* CoNi3Si4Ti4 [No. 6], -1% biaxial strain in the (001) plane: PBE density of states within about 0.4 eV of the Fermi level 0.628 states/eV per atom, energy relative to the unstrained cell 2.708 meV/atom, mean in-plane stress, positive in tension -3.193 GPa
* Gd2Ir3Si5 [No. 72]: PBE+U net moment 0.0 μB per atom